Calculations on Mg2Te5Zn3 in I4/mmm, #139 with r²SCAN+D3(BJ)-ATM yield a ΔHf of -0.51 eV/atom.